DFT results

Calculations on C$_{2}$H$_{8}$N$_{4}$O$_{3}$ (P2$_{1}$/c) with r²SCAN + spin-orbit coupling yield a magnitude of the valence-band spin splitting of 0.00 meV, a VB spin-splitting coefficient α of 0.00 eV Å, a conduction-electron spin splitting of 0.00 meV and a linear spin-splitting coefficient of the conduction band of 0.00 eV Å.

Calculations on KAu$_{2}$F$_{7}$ (potassium gold fluoride) (C2/c) with r²SCAN + spin-orbit coupling yield a magnitude of the valence-band spin splitting of 0.00 meV, a VB spin-splitting coefficient α of 0.00 eV Å, a conduction-electron spin splitting of 0.00 meV and a linear spin-splitting coefficient of the conduction band of 0.00 eV Å.

With r²SCAN + spin-orbit coupling, we obtain for Rb$_{2}$KCdF$_{5}$ (rubidium potassium cadmium fluoride) (Immm) a magnitude of the valence-band spin splitting of 0.00 meV, a VB spin-splitting coefficient α of 0.00 eV Å, a conduction-electron spin splitting of 0.00 meV and a linear spin-splitting coefficient of the conduction band of 0.00 eV Å.

Calculations on NaKTeO₃ (P3̄) with r²SCAN + spin-orbit coupling yield a magnitude of the valence-band spin splitting of 0.00 meV, a VB spin-splitting coefficient α of 0.00 eV Å, a conduction-electron spin splitting of 0.00 meV and a linear spin-splitting coefficient of the conduction band of 0.00 eV Å.

Calculations on CH$_{10}$BN$_{3}$ (I4$_{1}$/amd) with r²SCAN + spin-orbit coupling yield a magnitude of the valence-band spin splitting of 0.00 meV, a VB spin-splitting coefficient α of 0.00 eV Å, a conduction-electron spin splitting of 0.00 meV and a linear spin-splitting coefficient of the conduction band of 0.00 eV Å.

With r²SCAN + spin-orbit coupling, we obtain for Na$_{2}$BaCeSe$_{4}$ (sodium barium cerium selenide) (P2/m) a magnitude of the valence-band spin splitting of 0.00 meV, a VB spin-splitting coefficient α of 0.00 eV Å, a conduction-electron spin splitting of 0.00 meV and a linear spin-splitting coefficient of the conduction band of 0.00 eV Å.

Calculations on In$_{3}$PaF$_{8}$ (indium protactinium fluoride) (Pm-3m) with r²SCAN + spin-orbit coupling yield a magnitude of the valence-band spin splitting of 0.00 meV, a VB spin-splitting coefficient α of 0.00 eV Å, a conduction-electron spin splitting of 0.00 meV and a linear spin-splitting coefficient of the conduction band of 0.00 eV Å.

Calculations on NH₄AlCl₄ (I4₁/a) with r²SCAN + spin-orbit coupling yield a magnitude of the valence-band spin splitting of 0.00 meV, a VB spin-splitting coefficient α of 0.00 eV Å, a conduction-electron spin splitting of 0.00 meV and a linear spin-splitting coefficient of the conduction band of 0.00 eV Å.

With r²SCAN + spin-orbit coupling, we obtain for TlBi$_{4}$F$_{13}$ (thallium bismuth fluoride) (I-4) a magnitude of the valence-band spin splitting of 0.00 meV and a conduction-electron spin splitting of 5 meV.

With r²SCAN + spin-orbit coupling, we obtain for MgZn7O8 (Cm) a magnitude of the valence-band spin splitting of 0.00 meV and a conduction-electron spin splitting of 0.00 meV.

With r²SCAN + spin-orbit coupling, we obtain for C24H16FeN10Se2 (P-1) a magnitude of the valence-band spin splitting of 0.00 meV, a VB spin-splitting coefficient α of 0.00 eV Å, a conduction-electron spin splitting of 0.00 meV and a linear spin-splitting coefficient of the conduction band of 0.00 eV Å.

With r²SCAN + spin-orbit coupling, we obtain for LiGeF3 (R-3) a magnitude of the valence-band spin splitting of 0.00 meV, a VB spin-splitting coefficient α of 0.00 eV Å, a conduction-electron spin splitting of 0.00 meV and a linear spin-splitting coefficient of the conduction band of 0.00 eV Å.

Calculations on Hf3SiO8 (P-43m) with r²SCAN + spin-orbit coupling yield a magnitude of the valence-band spin splitting of 0.00 meV and a conduction-electron spin splitting of 7 meV.

With r²SCAN + spin-orbit coupling, we obtain for AuLi₇N₂ (Cmmm) a magnitude of the valence-band spin splitting of 0.00 meV, a VB spin-splitting coefficient α of 0.00 eV Å, a conduction-electron spin splitting of 0.00 meV and a linear spin-splitting coefficient of the conduction band of 0.00 eV Å.

Calculations on lithium cadmium borate (P-1) with r²SCAN + spin-orbit coupling yield a magnitude of the valence-band spin splitting of 0.00 meV, a VB spin-splitting coefficient α of 0.00 eV Å, a conduction-electron spin splitting of 0.00 meV and a linear spin-splitting coefficient of the conduction band of 0.00 eV Å.

With r²SCAN + spin-orbit coupling, we obtain for C$_{18}$H$_{32}$Cl$_{2}$N$_{12}$O$_{4}$Zn (P-1) a magnitude of the valence-band spin splitting of 0.00 meV, a VB spin-splitting coefficient α of 0.00 eV Å, a conduction-electron spin splitting of 0.00 meV and a linear spin-splitting coefficient of the conduction band of 0.00 eV Å.